Sn diffusion along the coincidence interface of Cu(111) with Ta-terminated trigonal Ta2N(0001), matched at 13:9 surface cells, rotated by 13.9°, Ta2N strained by -1.2% and -1.2%
functional: r²SCAN
remark: this method missed its lab check; an idealized interface
activation energy for migration of the Sn–vacancy pair on Cu sites along [-101]: 1.35 eV
activation energy for migration of the Sn–vacancy pair on Cu sites along [1-21]: 1.35 eV